Simulation summary

transition-state theory with Eckart tunneling on PBE0-D3(BJ)//ωB97X-D3(BJ) gives SiH2I2 + CH3CH2OH → SiHI2OCH2CH3 + H2 (gas-phase protonolysis) (remark: the same calculation in ωB97M-V missed its lab check on rates) a log10 of the rate constant in cm³ molecule⁻¹ s⁻¹ (100 °C, high-pressure limit) of -28.7, a log10 of the rate constant in cm³ molecule⁻¹ s⁻¹ (200 °C, high-pressure limit) of -26.0, a log10 of the rate constant in cm³ molecule⁻¹ s⁻¹ (300 °C, high-pressure limit) of -24.1 and a log10 of the rate constant in cm³ molecule⁻¹ s⁻¹ (400 °C, high-pressure limit) of -22.7.
DD-RSH-CAM gives a bismuth dopant on an aluminum site in Al8SbAs7 (space group F-43m, no. 216) (ordered alloy, 16e site, CN = 4 (As), mean bond 2.48 Å) a lowest stable charge of 0.00 e.